Simulation summary

* MgSnSeTe (space group P63mc): vdW-DF orientationally averaged effective hole mass (harmonic average) 0.461 m_0